At the r²SCAN on HSE06 geometries level, Au_Si-Se_Si in diamond cubic elemental silicon (charge +2, spin 1/2, about Cs symmetry, nucleus: Si with 4 Si at 2.35 to 2.36 Å, 3.74 Å from the atom with the most spin) (remark: the isotropic part lacks core polarization) shows an isotropic hyperfine constant a(²⁹Si) of -12.1 MHz and an axial spin-dipolar term b of the ²⁹Si A-tensor (A∥ = a_iso + 2b) of -3.35 MHz.